Computed values

r²SCAN+rVV10 predicts that KS2Sb (C2/c, no. 15) has a magnitude of the Sb quadrupole coupling constant of 336 MHz, a highest NQR transition frequency for Sb of 92.9 MHz, a main component Vzz of the EFG tensor at S of 12.2 ×10²¹ V/m², a (Vxx − Vyy)/Vzz at the S site of 0.83, a magnitude of the S quadrupole coupling constant of 20.4 MHz and a highest NQR transition frequency for S of 11.3 MHz.
r²SCAN+U predicts that Rb4SrMn3F12 (Im-3m) has an occupation n_4p per Rb atom of 6.0, a band center ε_4p − E_VBM of occupied Rb states of -10.05 eV, an occupation n_3d per Mn atom of 5.1, a band center ε_3d − E_VBM of occupied Mn states of -1.84 eV, an occupation n_2p per F atom of 5.8 and a band center ε_2p − E_VBM of occupied F states of -4.11 eV.
r2SCAN gives AuCu6Ge (P-6m2, no. 187) a reflectance at 450 nm of 61 %, a reflectance at 550 nm of 68 %, a reflectance at 633 nm of 75 % and a reflectance at 650 nm of 76 %.
r2SCAN predicts that CaIn2 (P63/mmc) has a shear modulus G of 34.1 GPa, an E-modulus of 81.9 GPa, a Poisson's ratio ν of 0.20, a D_calc of 5.52 g/cm^3, a bulk modulus (K) of 44.7 GPa and an elastic anisotropy index Aᵁ of 0.20.
r2SCAN predicts that Hf7Co2As2 (Imm2) has an interband contribution to ε2 at 3 eV of 15 and an interband contribution to ε2 at 5 eV of 9.7.
r2SCAN gives Ni4AuIn (F-43m) a formation energy from the elements of 0.02 eV atom⁻¹.
r2SCAN predicts that the 237Np Mössbauer spectrum of Cs2Np3O8(SeO3)2 (P-1) has an average isomer shift relative to NpAl2 of -48 mm/s.
r²SCAN+rVV10 gives C13H10O5 (P-1, no. 2) a mean atoms-in-molecules (AIM) basin volume for C of 9.3 Å^3, a mean atoms-in-molecules (AIM) basin volume for H of 5.9 Å^3 and a mean atoms-in-molecules (AIM) basin volume for O of 17.1 Å^3.
r²SCAN+rVV10 predicts that GeSe6Ti (C2/m, no. 12) has a nearest-neighbour spacing d(Se–Se) of 2.38 Å, a Ge–Se nearest-neighbor distance of 2.48 Å and a Ti–Se nearest-neighbor distance of 2.59 Å.
r2SCAN gives Si6TiW2 (C222, no. 21) an incompressibility of 206 GPa.
HSE06 predicts that Ba4La2Nb2O18Ti3 (R-3m, no. 166) has a theoretical bandgap of 3.83 eV.
r²SCAN+rVV10 predicts that AsBrCd2 (I-42d, no. 122) has a Cd–As nearest-neighbor distance of 2.55 Å and a Cd–Br nearest-neighbor distance of 2.90 Å.
r²SCAN+U+rVV10 shifted to the HSE06 gap gives Cl6LiMnTl (P312, no. 149) a theoretical E_onset − Eg of 0.23 eV, a direct optical absorption onset E_onset at 10 μm⁻¹ of 2.51 eV, an α at 589 nm (direct transitions only) of 0.32 per μm and an ideal solar cell efficiency for a 0.5 μm thick absorber with direct absorption only of 17.9 %.
r2SCAN gives Al2MgY4 (R-3m, no. 166) a Néel temperature of 40 K, a mean-field ordering temperature of 117 K and a Curie–Weiss temperature of 114 K.
r2SCAN predicts that B5Ir6Y (C2/m, no. 12) has a C46 of 15.7 GPa.
r²SCAN+rVV10 predicts that BrNdO3Te (P4/nmm, no. 129) has a mean atoms-in-molecules (AIM) basin volume for Nd of 16.2 Å^3, a mean atoms-in-molecules (AIM) basin volume for Te of 16.7 Å^3, a mean atoms-in-molecules (AIM) basin volume for Br of 31.6 Å^3 and a mean atoms-in-molecules (AIM) basin volume for O of 11.7 Å^3.
r2SCAN predicts that Ca2P3Pt7Zn (I-4m2, no. 119) has an incompressibility of 166 GPa.
r2SCAN predicts that Nb12MoO33 (P1) has a C44 of 82.7 GPa, a C55 of 51.9 GPa, a C66 of 47.5 GPa, a C14 of -4.8 GPa, a C15 of 1.1 GPa and a C16 of 0.4 GPa.
r²SCAN+rVV10 shifted to the HSE06 gap gives C14H13BrClN3O3 (P-1, no. 2) a direct optical absorption onset E_onset at 1 μm⁻¹ of 3.13 eV, a theoretical E_onset − Eg of 0.09 eV, a direct optical absorption onset E_onset at 10 μm⁻¹ of 3.38 eV, an α at 589 nm (direct transitions only) of 0.00 per μm and an ideal solar cell efficiency for a 0.5 μm thick absorber with direct absorption only of 3.3 %.
r2SCAN gives Mg3Sn4 (R-3m, no. 166) an interband contribution to ε2 at 3 eV of 10 and an interband contribution to ε2 at 5 eV of 2.8.
r2SCAN predicts that ScPd6Sn (P4/mmm) has a C11 of 267 GPa, a C12 of 92.6 GPa, a C13 of 134 GPa, a C33 of 224 GPa, a C44 of 82.9 GPa and a C66 of 37.5 GPa.
r2SCAN gives CaPd4Cu2 (I4/mmm) a nearest-neighbour spacing d(Cu–Cu) of 2.55 Å, a nearest-neighbour spacing d(Pd–Pd) of 2.67 Å and a Ca–Pd nearest-neighbor distance of 2.78 Å.
r2SCAN gives Cr2HfPt9 (P4/mmm, no. 123) an occupation n_5d per Hf atom of 2.9, an occupied Hf 5d band center relative to the Fermi level of -3.95 eV, an occupation n_3d per Cr atom of 4.9, an occupied Cr 3d band center relative to the Fermi level of -2.04 eV, an occupation n_5d per Pt atom of 8.9 and an occupied Pt 5d band center relative to the Fermi level of -3.64 eV.
r2SCAN gives CoMn6Rh (P4/mmm, no. 123) a main component Vzz of the EFG tensor at Co of 1.04 ×10²¹ V/m², a (Vxx − Vyy)/Vzz at the Co site of 0.00, a magnitude of the Co quadrupole coupling constant of 10.6 MHz, a highest NQR transition frequency for Co of 2.27 MHz, a main component Vzz of the EFG tensor at Rh of -1.18 ×10²¹ V/m² and a (Vxx − Vyy)/Vzz at the Rh site of 0.00.
r2SCAN predicts that CdGe2Yb2 (P4/mbm, no. 127) has a mean interband ε″ (800–2500 nm) of 28.
r²SCAN+rVV10 predicts that C7H4Cl2N4 (P21/c) has an a-axis hole effective mass of 1.8 m_e.
r2SCAN gives AlS2Te (R-3m, no. 166) a visible light transmittance of a 10 nm film of 56 %, a width of the hyperbolic region of 0.80 eV and a mean interband ε″ (800–2500 nm) of 3.5.
HSE06 gives AsIrP (P2_1/c, no. 14) a theoretical bandgap of 0.86 eV.
r2SCAN predicts that Mg2Pt5Sb (Pbam, no. 55) has a reflectance at 450 nm of 59 %, a reflectance at 550 nm of 67 %, a reflectance at 633 nm of 68 % and a reflectance at 650 nm of 68 %.
r2SCAN gives CuIrNSr2 (P4/mmm, no. 123) a reflectance at 450 nm of 48 %, a reflectance at 550 nm of 50 %, a reflectance at 633 nm of 54 % and a reflectance at 650 nm of 54 %.
r2SCAN predicts that TaPt3Al2 (P4/mmm) has an occupation n_5d per Ta atom of 4.0, an occupied Ta 5d band center relative to the Fermi level of -2.82 eV, an occupation n_5d per Pt atom of 9.0, an occupied Pt 5d band center relative to the Fermi level of -4.67 eV, an occupation n_3p per Al atom of 2.3 and an occupied Al 3p band center relative to the Fermi level of -5.44 eV.
r2SCAN gives Ca2NpO8Pa (P2/m, no. 10) a main component Vzz of the EFG tensor at Ca of 1.71 ×10²¹ V/m², a (Vxx − Vyy)/Vzz at the Ca site of 0.71, a magnitude of the Ca quadrupole coupling constant of 1.69 MHz, a highest NQR transition frequency for Ca of 0.343 MHz, a main component Vzz of the EFG tensor at Pa of 38.9 ×10²¹ V/m² and a (Vxx − Vyy)/Vzz at the Pa site of 0.57.